Simulation summary

At the HSE06 hybrid DFT level, In$_5$As$_2$P$_2$Sb (P1) (P1 atomic arrangement with 56% mixed pairs) shows a total energy minus that of the P1 configuration in which 67% of pairs are unlike of 1.449 meV/atom.
According to HSE06 hybrid DFT, MgIn2SeSTe2 (P1) (P1 ordering, 50% unlike pairs) has a total energy minus that of the P1 configuration in which 67% of pairs are unlike of 16.10 meV/atom.
At the MACE-MPA-0 (machine-learned potential) level, Zr$_3$S$_2$Te$_2$Se$_2$ (P1) (P1 atomic arrangement with 53% mixed pairs) (remark: doubtful: it includes the strain energy of another functional's geometry) shows a total energy minus that of the P1 configuration in which 67% of pairs are unlike of -0.086 meV/atom.